r2SCAN+rVV10 run on Tl2OsCl6 (I4/mmm) finished: magnetization M = 0.00 μ_B/atom
r2SCAN+U run on MnTi6TeO16 (Pmmm) finished: magnetization M = 0.00 μ_B/atom